Computed values

Within HSE06+D3(BJ), SSe7Sn3Ti in P3m1, No. 156 (remark: doubtful: it includes the strain energy of another functional's geometry) is found to have a formation enthalpy of -0.64 eV atom⁻¹.
Within MACE-MPA-0 (machine-learned potential), HfNi5Y4 in P4/mmm, No. 123 is found to have a formation enthalpy of -0.38 eV atom⁻¹.
ordered Ge0.2Si0.8C in P3m1, No. 156 was studied in PBEsol, where its formation enthalpy equals -0.13 eV atom⁻¹.
Within r²SCAN, Ba2BiCa2SbSe in I4mm, No. 107 is found to have a formation enthalpy of -1.49 eV atom⁻¹.
CuZr4 in C2/m, No. 12 was studied in PBEsol, where its formation enthalpy equals -0.04 eV atom⁻¹.
Within HSE06, Ru4IrCoSi2 in P-4m2 (remark: doubtful: it includes the strain energy of another functional's geometry) is found to have a formation enthalpy of -0.15 eV atom⁻¹.
Within r²SCAN+rVV10, AgCu3Rh2 in P4/mmm, No. 123 is found to have a formation enthalpy of 0.12 eV atom⁻¹.
Within r²SCAN, HgMn2S2Te in Imm2, No. 44 (remark: not the ground state; doubtful: it includes the strain energy of another functional's geometry) is found to have a formation enthalpy of -0.65 eV atom⁻¹.
Ag2GaPd4Zn in P4/mmm, No. 123 was studied in r²SCAN+SOC, where its formation enthalpy equals -0.43 eV atom⁻¹.
B4InP4Sb in R3m, No. 160 was studied in r²SCAN, where its formation enthalpy equals -0.05 eV atom⁻¹.
Within r²SCAN, ThPb in I41/amd is found to have a formation enthalpy of -0.37 eV atom⁻¹.
Within r²SCAN, Hf5N3Tl2 in R-3m, No. 166 is found to have a formation enthalpy of -1.22 eV atom⁻¹.
Al2FeHgRh4 in P4/mmm, No. 123 was studied in PBEsol, where its formation enthalpy equals -0.48 eV atom⁻¹.
Within r²SCAN+rVV10, cubic CaO3V is found to have a formation enthalpy of -3.06 eV atom⁻¹.
Within r²SCAN, Ca2NiSi3 in P-62m, No. 189 is found to have a formation enthalpy of -0.52 eV atom⁻¹.
Within r²SCAN, AsCuGa2S2 in I-4m2, No. 119 is found to have a formation enthalpy of -0.59 eV atom⁻¹.